DFT results

CsMo2O6 (space group R3m), no spin / r²SCAN+rVV10 / cell volume per atom: 15.2 A^3/atom
cubic PtSeS (space group F4̄3m, no. 216), temperature: 300 / r²SCAN / maximum directional lattice thermal conductivity at 300 K from the Boltzmann transport equation with r2SCAN: 36.57 W m-1 K-1 / isotope-pure κph at T = 300 K, averaged over directions (BTE, r2SCAN): 37.82 W m-1 K-1 / Γ_4ph/Γ_total of heat-carrying phonons at 300 K (r2SCAN, BTE): 6.0 % / phonon mean-free-path at a normalised accumulated thermal conductivity of 0.5 at 300 K (Peierls–Boltzmann equation, r²SCAN): 430.9 nm / r2SCAN phonon thermal conductivity in the a direction at 300 K from Boltzmann transport theory: 36.57 W m-1 K-1 / lattice thermal conductivity along the b axis at 300 K (BTE, r2SCAN): 36.57 W m-1 K-1
MoRuP (space group Pnma) / time-dependent r²SCAN / main peak position of the TDDFT energy-loss function: 25.5 eV
trigonal ordered BaSn₂Te₂.₅Se₀.₅ (space group P3̄m1, no. 164), carriers: both / PBEsol, with HSE06's band energies / thermopower magnitude at a hole density of 10¹⁸ cm⁻³ from the same model: 320 μV/K / hole density-of-states effective mass (HSE06 bands): 0.26 m_0 / ambipolar charge-carrier mobility (μ_amb): 205 cm² V⁻¹ s⁻¹
half-Heusler TiNiPb (space group F4̄3m, no. 216) / r²SCAN / calculated bandgap energy: 0.41 eV
monoclinic Ag₃AuIn₂Ga₂Te₈ (space group P2, no. 3) / HSE06 / calculated bandgap energy: 0.86 eV
hexagonal Ta₅Nb₂ (101̄0) (space group P6/mmm, no. 191) / r²SCAN / surface formation energy: 2.46 J/m²
triclinic ordered W₀.₅Mo₀.₅S₄ (space group P1, no. 1) / vdW-DF-cx / cell volume per atom: 22.8 A^3/atom
monoclinic Cu₂Ga₄Te₇ (space group C2, no. 5) / HSE06 / calculated minimum direct band gap: 1.41 eV / ρ: 5.67 g cm⁻³ / energy relative to competing phases: -2 meV/atom; vs measured: Cu2Ga4Te7 (sphalerite, F-43m): optical gap = 1.04 eV (300 K, absorption), density = 5.84 g/cm³ (experimental, not X-ray)
tetragonal Mo₅IrB₄ (201) (space group P4/m, no. 83) / r²SCAN / surface formation energy: 2.63 J/m²
MoPt2-type WPt₂ / r²SCAN, with independent particles / film k at 365 nm: 4.05 / film n at 365 nm: 3.45
Na2MgTe2 (space group Cmc21) / r²SCAN / largest e33 over all crystal orientations: 0.28 C/m2 / maximum longitudinal piezoelectric coefficient d33: 15.9 pC/N / piezoelectric voltage coefficient g33 along the direction of its maximum: 177.0 mV m/N / max. piezoelectric shear coefficient d_shear: 18.4 pC/N / piezoelectric d coefficient for hydrostatic loading: 8.3 pC/N / maximum thickness-extensional electromechanical coupling k_t²: 3.8 %
cubic CuCo₂Te₄ (space group Fd3̄m, no. 227) / r²SCAN / E_form: -0.17 eV/atom
MgZn2As2 (space group P-3m1), temperature: 600, bands: hse06, carriers: electrons, doping: 19 / perturbation theory (r²SCAN) / high-frequency dielectric constant used as input to AMSET: 12.5
cubic Na₃HTe (space group Pm3̄m, no. 221), temperature: 300 / Boltzmann equation in PET-MAD, on a structure that the potential relaxed and DFT didn't / directionally averaged lattice contribution to the thermal conductivity at 300 K (MLFF + BTE): 1.33 W m-1 K-1 / κph at 300 K along the most thermally conductive direction, from the BTE using a machine learning potential (MLP): 1.33 W m-1 K-1 / lattice thermal conductivity along the least conductive direction at 300 K (BTE, machine-learned potential): 1.33 W m-1 K-1 / MLIP-based Boltzmann-transport lattice thermal conductivity anisotropy (highest/lowest direction) at 300 K: 1.00 / MLIP-BTE average κ_lat at 300 K with no isotope scattering: 1.33 W m-1 K-1 / average fractional linewidth Γ/ω at T = 300 K from the phonon BTE with an ML potential: 5.40 %
cubic Ru₂HfGe (space group Fm3̄m, no. 225) / r²SCAN+rVV10 / bulk modulus B0: 240 GPa
rhombohedral Ti₄V₄Fe₁₅Si₉ (space group R3m, no. 160) / r²SCAN / modulus of rigidity: 163 GPa / E: 403 GPa
delafossite CuRhO2 (space group R-3m) / r²SCAN / ρ: 7.04 g cm⁻³ / energy relative to competing phases: -36 meV/atom / E_coh per atom: 4.56 eV/atom
monoclinic W₃RuP₄ (space group Pm, no. 6) / r²SCAN / net magnetic moment μ: 0.00 Bohr magnetons per atom
orthorhombic Sr₃AgHClF₃ (space group Imm2, no. 44) / HSE06 (remark: or more) / maximum effective mass of holes over all directions with the HSE06 hybrid functional: 50 m_0 / min[E_VB1(k) − E_VB2(k)] for the top two valence bands near the VBM (HSE06): 3.00 eV
rhombohedral NaNbO₂ (space group R3m, no. 160) / HSE06 / calculated bandgap energy: 2.27 eV
monoclinic VB₃ (space group C2/m, no. 12), spin-orbit: if heavy / r²SCAN with the coupling to phonons / r2SCAN electronic specific heat coefficient γ, including any spin-orbit correction: 2.21 mJ/(mol K²)
hexagonal ordered Hf₀.₅Ti₀.₅N (space group P6₃/mmc, no. 194), spin-orbit: if heavy / the bands' velocities (r²SCAN, with PBEsol's spin-orbit correction) / unscreened plasma frequency (r2SCAN, spin-orbit corrected where applicable): 3.34 eV
BeB2CN4 (space group Cm) / rev-vdW-DF2 / E_form: -0.90 eV/atom
monoclinic double perovskite La₂MgHfO₆ / HSE06 / calculated minimum direct band gap: 6.18 eV
KV4O9 (space group Pc) / r²SCAN+U / calculated minimum direct band gap: 0.96 eV
KOsO3 (space group Pm-3m) / r²SCAN / modulus of rigidity: 119 GPa / E: 301 GPa
tetragonal AgGa₃ (space group P4/mmm, no. 123) / r²SCAN+rVV10 / net magnetic moment μ: 0.00 Bohr magnetons per atom
wurtzite-stannite Cu₂HgSiSe₄ / r²SCAN / net magnetic moment μ: 0.00 Bohr magnetons per atom
AlC2N (space group R3m) / HSE06 / cell volume per atom: 8.0 A^3/atom
orthorhombic CaSmFeO₄ (001) (space group Aem2, no. 39) / r²SCAN+U (remark: may be polar) / surface formation energy: 1.30 J/m²
trigonal Rh₃Zn₂Al (space group P3̄m1, no. 164) / r²SCAN / ρ: 9.76 g cm⁻³ / energy relative to competing phases: 1 meV/atom / E_coh per atom: 4.53 eV/atom / DOS at the Fermi level: 0.32 per eV per atom